DFT results

| Formula | Case | Theory | Remark | ³¹P HFC Axx (principal value of smallest magnitude) [MHz] | Median-magnitude eigenvalue of A(³¹P) [MHz] | ³¹P HFC Azz (principal value of largest magnitude) [MHz] |
|---|---|---|---|---|---|---|
| zinc-blende GaP | phosphorus–gallium divacancy, charge +1, spin 1/2, about Cs symmetry, nucleus: P with 4 Ga at 2.36 to 2.38 Å, 3.84 Å from the atom with the most spin | DFT-HSE06 | the isotropic part lacks core polarization | 15.6 | 16.2 | 64.0 |